Simulation summary

1. SrBa2Br5Cl (Cm): DFT-r2SCAN mean bond length between the Ba site and its 7 nearest neighbours 3.295 angstrom
2. Ba3La3AlGa2Si3 (C2): DFT-r2SCAN mean bond length between the Ba site and its 7 nearest neighbours 3.450 angstrom